compound & symmetry & measured & functional & result \\
\hline
chromium disilicide & Fddd & CrSi2 (P6222): shear modulus 147 GPa, Young's modulus 354.6 GPa & GGA-PBE & shear modulus 135 GPa; Young's modulus 330 GPa \\
CaLiO$_{4}$V & I2$_{1}$2$_{1}$2$_{1}$ & - & a learned potential, which relaxed it where DFT didn't & volume, as a learned potential alone relaxes it 12.05 Å³ per atom; formation energy, as a learned potential alone relaxes it -2.806 eV per atom; energy above rivals, as a learned potential alone relaxes it 25 meV per atom \\
Cu$_{3}$Lu$_{3}$Sb$_{4}$ & I$\bar{4}$3d & - & r²SCAN & formation energy -0.7 eV/atom \\
La3EuO4Se2 & P3m1 & - & r²SCAN & formation energy -3.2 eV/atom \\